WSTe (R3m) was studied in GW (G0W0@PBE), where its calculated Eg^dir equals 2.086 eV.